Calculated properties

| Formula | Space group | System | Method | Remark | Result | experimental value |
|---|---|---|---|---|---|---|
| VOCl | Pmmn | - | rev-vdW-DF2 | - | maximum atom-resolved spin moment 1.866 Bohr magnetons | ordered moment 1.48 μB (orthorhombic, for V, 4 K) |
| CoCl2 | P-3m1 | - | LDA (VWN) | - | maximum atom-resolved spin moment 2.484 Bohr magnetons | CoCl2 (rhombohedral, R-3m): ordered moment 3.1 μB (for Co, neutron diffraction) |
| MgCoO₂ | Pmn2₁ | (010) in-plane biaxial strain of +2% | AM05 | - | maximum atom-resolved spin moment 2.491 Bohr magnetons | - |
| WFeCu₂Sb₂ | P4mm | +4.5% strain along the [110] axis, no transverse cell relaxation | PBEsol | - | maximum atom-resolved spin moment 2.003 Bohr magnetons; strain energy 22.45 meV per atom; axial stress under uniaxial loading (tensile positive) 9.390 GPa | - |
| KBa2V3O9 | P-3m1 | - | r2SCAN | - | maximum atom-resolved spin moment 0.330 Bohr magnetons | - |
| Mn₃TeO₆ | R3̄ | (112̄0) in-plane biaxial strain of -1.5% | r2SCAN | not the ground state | maximum atom-resolved spin moment 4.536 Bohr magnetons; strain energy 3.927 meV per atom; average in-plane stress (σxx + σyy)/2 (tensile > 0) -3.321 GPa | - |
| SrAsFeMnO₆ | R3 | - | PBE+U | not the ground state | maximum atom-resolved spin moment 4.269 Bohr magnetons | - |
| Cr₂V₃O₉ | Cc | - | r2SCAN | - | maximum atom-resolved spin moment 3.640 Bohr magnetons | - |
| NaCoF₄ | Cmmm | (001) in-plane biaxial strain of -1.5% | SCAN | - | maximum atom-resolved spin moment 3.222 Bohr magnetons | - |
| VFeP₂S₆ | C2 | at p = 3 GPa | rVV10 | - | maximum atom-resolved spin moment 2.875 Bohr magnetons | - |
| MnVO₃ | R3c | - | HSE06 | - | maximum atom-resolved spin moment 1.698 Bohr magnetons | - |
| Li₄Cu₂Fe₂O₇ | C2/c | - | PBE+U | - | maximum atom-resolved spin moment 4.260 Bohr magnetons | - |
| Li₄CrVO₆ | C2/c | - | r2SCAN | - | maximum atom-resolved spin moment 2.770 Bohr magnetons | - |
| Cs₃FeNi₂F₉ | P6₃/mmc | - | r2SCAN | - | maximum atom-resolved spin moment 3.680 Bohr magnetons | - |
| Gd₃Pt₇B₂ | R3̄m | - | PBE+U | - | maximum atom-resolved spin moment 6.930 Bohr magnetons | - |
| ordered NiPS₁.₅Se₁.₅ | R3 | - | LDA | - | maximum atom-resolved spin moment 0.931 Bohr magnetons | - |